Computed values

Al on Ga's site next to Zn on Ga's site in wurtzite GaN (space group P63mc) (charge 0, spin 1/2, about C1 symmetry, nucleus: N with 3 Ga at 1.95 Å and 1 Zn at 2.24 Å, with the most spin) was studied in PBEsol on HSE06 geometries, where its isotropic hyperfine parameter A_iso of ¹⁴N equals 9.70 MHz, its nitrogen-14 anisotropic hyperfine parameter (A∥ − a)/2 equals 13.2 MHz, its ¹⁴N quadrupole coupling constant e²qQ/h equals 1.21 MHz and its net unpaired spin inside the atomic Voronoi polyhedron equals 0.281 electrons.
The H-Ca pair (Hᵢ–Ca_Al) in AlN (aluminum nitride) (charge +1, spin 1/2, about C1 symmetry, nucleus: N with 4 Al at 1.85 to 1.90 Å, 2.82 Å from the atom with the most spin) was studied in DFT-HSE06, where its isotropic hyperfine parameter A_iso of ¹⁴N equals 3.24 MHz, its nitrogen-14 anisotropic hyperfine parameter (A∥ − a)/2 equals 3.22 MHz, its ¹⁴N quadrupole coupling constant e²qQ/h equals 0.15 MHz, its electric field gradient asymmetry parameter equals 0.65, its net unpaired spin inside the atomic Voronoi polyhedron equals 0.056 electrons and its atomic s spin population ρs (PAW sphere) equals 0.002 electrons.
Cu incorporated on the B sublattice in zinc-blende boron nitride (charge -1, spin 1/2, about Cs symmetry, nucleus: N with 3 B at 1.49 to 1.51 Å and 1 Cu at 1.81 Å, 1.81 Å from the atom with the most spin) was studied in DD-PBE0 on HSE06 geometries, where its isotropic hyperfine parameter A_iso of ¹⁴N equals 7.63 MHz, its nitrogen-14 anisotropic hyperfine parameter (A∥ − a)/2 equals 5.83 MHz, its ¹⁴N quadrupole coupling constant e²qQ/h equals -1.65 MHz and its net unpaired spin inside the atomic Voronoi polyhedron equals 0.090 electrons.
The Ti-B pair (Ti_Si–B_Si) in beta-silicon nitride (space group P6₃/m, hexagonal) (charge 0, spin 1/2, about Cs symmetry, nucleus: N with 3 Si at 1.74 to 1.75 Å, 2.82 Å from the atom with the most spin, mean of 2 alike) was studied in DD-PBE0 on HSE06 geometries, where its isotropic hyperfine parameter A_iso of ¹⁴N equals 5.76 MHz, its nitrogen-14 anisotropic hyperfine parameter (A∥ − a)/2 equals 4.68 MHz, its ¹⁴N quadrupole coupling constant e²qQ/h equals -1.49 MHz and its net unpaired spin inside the atomic Voronoi polyhedron equals 0.081 electrons.